First-principles data

| Crystal | Space group | Case | Functional | WF [eV] |
|---|---|---|---|---|
| hexagonal CuSe | P63/mmc | (10-10) facet, 6.7 Å thick film | DFT (PBEsol) | 5.52 |